| crystal | symmetry | system | measured | functional | remark | result |
|---|---|---|---|---|---|---|
| UOs3B2 | P6/mmm | - | a = 5.523, c = 2.976 Å (hexagonal CeCo3B2 type, subcell) | GGA-PBEsol | - | lattice parameter a 5.509 Å; lattice parameter c 2.948 Å |
| Ti3HfN4 | Pmmm | - | - | mBEEF | - | DOS within ~0.4 eV of EF 0.390 states/eV per atom |
| Ni7Fe2 | P-31m | - | - | WC | - | calculated energy band gap 0.0 eV |
| Al3Sc2Ge2 | C2/m | (100) surface plane, slab thickness = 14.4 Å | - | r²SCAN | - | DOS within ~0.2 eV of EF 0.388 states/eV per atom |
| CoIr3 | Imm2 | (100) surface plane, slab thickness = 6.7 Å | - | BEEF-vdW | doubtful: it includes the strain energy of another functional's geometry | surface energy σ 2.9 J/m² |
| Al2Ag2Ba | P4/nmm | neutral aluminum antisite on the silver site (Al_Ag) (5-fold site), 30-atom supercell | - | GGA-PBEsol | - | DOS within ~0.4 eV of EF 0.581 states/eV per atom |
| Ru3Ta3GeSi2 | P-62m | - | - | PET-MAD-S 1.6 (machine-learned potential) | - | mean atomic volume 15 Å3/atom |
| Sn3Pd2 | P63/mmc | (0001) surface plane, slab thickness = 13.0 Å | - | HSE | doubtful | DOS within ~0.2 eV of EF 0.371 states/eV per atom |